{"compound": "hafnium disulfide", "system": "free-standing 2D crystal", "method": "HISS", "conduction band minimum below the vacuum level [eV]": 4.9}
{"compound": "YZr₁₁Ti₁₂Ir₁₂", "space_group": "Cm", "method": "MS-B86bl", "electronic density of states near the Fermi level (within about 0.4 eV) [states/eV per atom]": 0.755}
{"compound": "Cu2GeTeSe2", "space_group": "Cmc21", "method": "HSE06 hybrid DFT", "median of the energy distribution of optical transitions [eV]": 3.681}
{"compound": "BaGdAuSe3", "space_group": "Cmcm", "system": "neutral Au vacancy, 36-atom cell", "method": "HSE06 hybrid DFT", "net spin magnetisation per cell [Bohr magnetons]": 41, "maximum site-projected spin moment [Bohr magnetons]": 6.863}
{"compound": "Ba6Ga5N", "space_group": "R-3c", "method": "r2SCAN-L", "remark": "doubtful: it includes the strain energy of another functional's geometry", "formation energy from the elements [eV/atom]": -0.6}
{"compound": "Sn₂SiGeO₈", "space_group": "C2", "system": "Snᵢ× center, 24-atom cell", "method": "r2SCAN meta-GGA", "maximum displacement of a host atom from its unrelaxed position [Å]": 0.763}
{"compound": "Cr₅Ir₄", "space_group": "I4/mmm", "method": "MACE-MPA-0 (machine-learned potential)", "mean atomic volume [Å^3/atom]": 13}
{"compound": "Li₂Ga₂SeTe₃", "space_group": "C2", "method": "HSE06 hybrid DFT", "formation energy from the elements [eV/atom]": -0.8}
{"compound": "PdZn7", "space_group": "Fm-3m", "system": "Li substituting for Pd, 1 in 4", "method": "GGA-PBEsol", "electronic density of states near the Fermi level (within about 0.4 eV) [states/eV per atom]": 0.284}
{"compound": "Ti₂WSi₂", "system": "(101)-oriented film, about 11 Å thick (on the ordered crystal's own axes), with Hf for the outermost Ti", "method": "DFT-LDA", "workfunction [eV]": 4.0}
{"compound": "Zn₂Ge₂P₃As", "space_group": "C2", "method": "GGA-PBEsol", "polycrystalline shear wave velocity [km/s]": 3.260, "θD from the mean sound velocity [K]": 394.4}
{"compound": "HfZrCu2Sn4", "space_group": "P4mm", "method": "HSE06 hybrid DFT", "electronic density of states near the Fermi level (within about 0.4 eV) [states/eV per atom]": 0.340}
{"compound": "Ti2Ta2NbRu5", "space_group": "P4/mmm", "system": "(101) surface, 12.0 Å film", "method": "MGGAC", "electronic density of states near the Fermi level (within about 0.2 eV) [states/eV per atom]": 0.656}
{"compound": "Cu₂ZnSiO₄ (010) surface", "space_group": "C2/m", "system": "5.6 Å film", "method": "HSE12", "IP [eV]": 6.2}
{"compound": "Hf4Ti8Bi3Sb", "space_group": "Cm", "method": "PET-MAD-S 1.6 (machine-learned potential)", "polycrystalline shear wave velocity [km/s]": 2.003, "θD from the mean sound velocity [K]": 245.2}
{"compound": "Cu3Au-type Pt₃In (311) surface", "system": "4.8 Å film", "method": "r2SCAN meta-GGA", "average nearest-neighbor distance [Å]": 2.634, "distance between the top and bottom atomic planes of the slab [Å]": 3.951, "min. internuclear distance [Å]": 2.602}